Simulation summary

## PdSeO3, neutral V(Pd) center in a sheet, calculated in a cell of 40 atoms
GGA-PBEsol results
net μ_spin per cell: 0.000 μ_B
maximum local spin moment: 0.000 μ_B

## BaH2Ni3V2O10 in #166, Fe(Ni) center, 1 out of 6
GGA-PBEsol results
remark: not the ground state
a-axis length: 5.801 Å
c-axis length: 20.73 Å
mean dopant-site bond length (CN = 6): 2.053 Å
change in cell volume per atom: 0.430 %